LaNi6P2 in Cmcm | r2SCAN | magnetic moment: 0.0 μB/atom